Computed values

Compound; Space group; Theory; Absorption cross section per particle volume (C_abs/V) for a small sphere immersed in water, 400 to 700 nm [μm²/μm³]; Absorption cross section per particle volume (C_abs/V) for a small sphere immersed in water, 700 to 1350 nm [μm²/μm³]
Ca2RuGaN; P4/mmm; DFT-r2SCAN; 24; 5.1
Ag2Au5Al2; C2/m; DFT-r2SCAN; 20; 2.6
Sr2Rh3Sb; P6_3/mmc; DFT-r2SCAN; 20; 6.0
MnCoGa2; I4/mmm; DFT-r2SCAN; 12; 3.2
CaYIn; P3m1; DFT-r2SCAN; 22; 5.7
Pr2Pd2Pb; P4/mbm; DFT-r2SCAN; 14; 6.6
Pt5CuSi; P4/mmm; DFT-r2SCAN; 17; 4.1
YRhPtSi2; I-4m2; DFT-r2SCAN; 21; 4.6
SrNb6Sn6; P6/mmm; DFT-r2SCAN; 14; 5.4
YPt8Sb2; C2/m; DFT-r2SCAN; 16; 4.2
CaZn4Ge2; P2/m; DFT-r2SCAN; 7.9; 6.4
Fr3TlAs; Cmcm; r2SCAN+rVV10; 18; 8.5
4H hexagonal Ag; -; DFT-r2SCAN; 59; 0.69
Y5ScAg6; Cmmm; DFT-r2SCAN; 33; 7.9
La4IrAsS2; P2/m; r2SCAN+rVV10; 8.9; 8.7
La8CoNi2Ir; P2/m; DFT-r2SCAN; 17; 5.4